r2SCAN meta-GGA gives W on Ga's site in zinc-blende GaSb (F-43m) (charge +1, 2 unpaired electrons) a direction-independent on-site spring constant k of tungsten of 13.9 eV/Å².